Measurements on unstrained SiC (4H, P63mc) find a static permittivity of 10.2. Calculations on 27R-SiC (space group R3m) (+2% uniaxial strain along [0001], other dimensions held) with DFT (PBEsol) yield a static permittivity of 10.7.